monoclinic MnGaS2I (P2/m, No. 10), same cell size and shape as MnGaSe2I
functional: DFT-PBEsol
maximum local spin moment: 4.012 μB

tetragonal LuNbO4 (I41/amd, No. 141)
functional: DFT-PBEsol
volume: 13.9 Å^3/atom

orthorhombic Ag2Cu3NiSn2 (Amm2, No. 38), (001) in-plane biaxial strain of +1%
functional: DFT-PBEsol
remark: doubtful
energy difference ΔE with respect to the unstrained lattice: 1.401 meV atom⁻¹

fcc Sb (Fm-3m)
functional: r2SCAN+D3(BJ)
N(E) within ~0.2 eV of E_F: 0.669 states/eV per atom
Fermi-surface average of v_F: 14.52 10⁵ m/s